DFT results

We ran HSE06@PBE on a sheet of LaOBiS2 [P4/nmm] (1 layer) and found that its E_vac − E_CBM is 4.13 eV.

When silicon-site gallium (Ga_Si) (site 2 of 4) in ordered Sn0.2Si0.8C [R3m, No. 160] (1 in 12) is calculated with PBE0, the calculated largest spacing between adjacent energy levels near the Fermi level is 1.947 eV and the calculated E_gap (HOMO-LUMO) is 0.000 eV.

We ran GGA-PBE on PtCrSb2 (10-10) [P-3m1, No. 164] (7.1 Å film) and found that its magnetization M is 0.82 μB/atom.

When tungsten-site rhenium (Re_W) in D019 WIr3 (1 in 6) is calculated with r2SCAN meta-GGA, the average DOS within approximately ±0.4 eV of the Fermi level is 0.599 states/eV per atom.